Calculated properties

[r2SCAN+rVV10] C8H16N2O6Zn [P21/c]: K_0 = 22 GPa
[r2SCAN+rVV10] BiBa₃As₄ [No. 71]: K_0 = 43 GPa
[r²SCAN] TcReO₆ [No. 225]: formation energy per atom = -1.6 eV per atom
[r²SCAN] Ga₄InZn₂ [No. 71]: ħω_p (intraband, unscreened) = 8.87 eV, unscreened plasma energy (minimum over polarisation directions) = 8.63 eV, energy of the lowest-lying plasmon = 13.03 eV, LSPR quality factor −ε′/ε″ (λ = 633 nm) = 1.6, α_s (opaque sample) = 14 %, light transmittance τ_v of a 10 nm layer = 9 %
[r2SCAN+rVV10] ZrGaBa₂Te₅ [No. 36]: elastic constant C11 = 63.0 GPa, elastic constant C12 = 22.7 GPa, elastic constant C13 = 31.0 GPa, elastic constant C22 = 44.5 GPa, elastic constant C23 = 23.3 GPa, elastic constant C33 = 46.8 GPa
[r²SCAN] IrSiSe [No. 14]: elastic constant C44 = 88.2 GPa, elastic constant C55 = 85.8 GPa, elastic constant C66 = 105 GPa, elastic constant C15 = 6.0 GPa, elastic constant C25 = -19.2 GPa, elastic constant C35 = -22.7 GPa
[r²SCAN] SnAu₂Ho₂ [No. 136]: plasma energy = 3.30 eV, root-mean-square Fermi velocity = 5.43 ×10⁵ m/s, product of electrical resistivity ρ and carrier mean free path λ = 27.1 ×10⁻¹⁶ Ω m², ħω_p,min = 2.81 eV, plasma frequency along the direction where it is highest = 4.10 eV, product of bulk resistivity and mean free path (ρ_0λ) along the optimal axis = 16.5 ×10⁻¹⁶ Ω m²
[r²SCAN] Pd₄VNb [No. 47]: plasma energy = 3.46 eV, root-mean-square Fermi velocity = 3.29 ×10⁵ m/s, product of electrical resistivity ρ and carrier mean free path λ = 15.4 ×10⁻¹⁶ Ω m², ħω_p,min = 2.81 eV, plasma frequency along the direction where it is highest = 3.96 eV, product of bulk resistivity and mean free path (ρ_0λ) along the optimal axis = 12.6 ×10⁻¹⁶ Ω m²
[r2SCAN+rVV10] C₃₄H₂₀N₂O₈ [No. 2]: m* of holes at 2° from the a-axis = 1.6 m₀, hole effective mass at 12° from the normal to the ac plane = 13 m₀, effective hole mass along a direction tilted 4° from the normal to the a–b plane = 50 m₀
[r2SCAN+rVV10 shifted to the HSE06 gap] In₂Pb₃Br₈ [No. 12]: index of refraction for b-polarized light (589 nm) = 2.26, n (λ = 589 nm, E at 35° to c) = 2.29, refractive index at 589 nm in a direction 54° from the a axis = 2.38
[r2SCAN+rVV10] CdFr₂Se₂ [No. 72]: energy above the ground-state hull = 0.0 meV/atom, crystallographic density D_x = 6.05 g/cm³, formation enthalpy with spin-orbit coupling = -1.175 eV per atom
[r²SCAN] FeCoIr4 [Cmc21]: resistivity × MFP, worst axis = 35.9 ×10⁻¹⁶ Ω m²